Calculated properties

[r²SCAN] monoclinic HfO2, (V_O + Si_Hf) complex, at the O site with 3 Hf neighbors (average distance 2.08 Å), spin moment 1 μB in the +1 charge state and 0 μB in the 0 charge state, with the +1 charge state in a metastable structure (remark: one charge is never the lowest (negative U); the host also self-traps holes; such barriers missed their lab check, and real ones can be far lower): ΔEb for hole capture, q = 0 (classical, from potential energy curves along the configuration coordinate) = 0.37 eV, Marcus activation energy for hole capture by the defect in charge state 0 = 0.31 eV
[HISS] beta-Ga2O3, Sr_Ga, Ga site in a shell of 6 O, mean radius 2.00 Å, charge states +2 and +1 with net moments of 1 μB and 2 μB respectively (remark: the same atoms are lower as another defect; the spin is unsure; may be a broken-symmetry spin state; the carrier's state changes on the way, so the curve is extrapolated; from an extrapolated curve; such barriers missed their lab check, and real ones can be far lower): classical activation energy for electron capture at charge +2, from the CC diagram = 1.60 eV
[HSE06] rutile TiO2 [P42/mnm], W_Ti, spin-polarized, total moment 1 μB at charge state +1 and 2 μB at charge state 0 (remark: depends on the cell's size; the host also self-traps holes; from an extrapolated curve; such barriers missed their lab check, and real ones can be far lower): ΔEb for hole capture, q = 0 (classical, from potential energy curves along the configuration coordinate) = 1.32 eV, Marcus activation energy for hole capture by the defect in charge state 0 = 1.36 eV
[r²SCAN] wurtzite GaN [P63mc], (V_N + Be_Ga) complex, spin-polarized, total moment 1 μB at charge state +1 and 0 μB at charge state 0 (remark: one charge is never the lowest (negative U); such barriers missed their lab check, and real ones can be far lower): classical activation energy for electron capture at charge +1, from the CC diagram = 0.34 eV, ΔEb for hole capture, q = 0 (classical, from potential energy curves along the configuration coordinate) = 0.06 eV
[HISS] 3C-SiC [F-43m], Au_Si, spin-polarized, total moment 1 μB at charge state +2 and 2 μB at charge state +1 (remark: such barriers missed their lab check, and real ones can be far lower): ΔEb for hole capture, q = +1 (classical, from potential energy curves along the configuration coordinate) = 0.01 eV, Marcus activation energy for hole capture by the defect in charge state +1 = 0.01 eV
[HISS] cubic Y2O3 [Ia-3], Cl_O, spin-polarized, total moment 0 μB at charge state +1 and 1 μB at charge state 0 (remark: from an extrapolated curve; such barriers missed their lab check, and real ones can be far lower): classical activation energy for electron capture at charge +1, from the CC diagram = 0.04 eV, Marcus barrier height for electron trapping at the defect with charge +1 = 0.05 eV
[HISS] diamond cubic Si [Fd-3m], C on Si's site next to S on Si's site, net spin 1 μB at charge +1 and 0 μB at charge 0 (remark: such barriers missed their lab check, and real ones can be far lower): classical activation energy for electron capture at charge +1, from the CC diagram = 0.62 eV, Marcus barrier height for electron trapping at the defect with charge +1 = 0.54 eV, Marcus activation energy for hole capture by the defect in charge state 0 = 0.42 eV
[HSE06] beta-Si3N4, (O_i + P_Si) complex, spin-polarized, total moment 1 μB at charge state 0 and 0 μB at charge state -1 (remark: it has rearranged away from the named sites; such barriers missed their lab check, and real ones can be far lower): ΔEb for hole capture, q = -1 (classical, from potential energy curves along the configuration coordinate) = 0.22 eV, Marcus activation energy for hole capture by the defect in charge state -1 = 0.14 eV
[HSE06] ZrHfO4 [Pc], N_i, total spin moment of 0 μB in the +3 charge state and 1 μB in the +2 charge state, with a metastable structure in the +2 charge state (remark: the carrier changes its orbital on the way; one vibration describes it poorly; from an extrapolated curve; such barriers missed their lab check, and real ones can be far lower): classical activation energy for electron capture at charge +3, from the CC diagram = 0.05 eV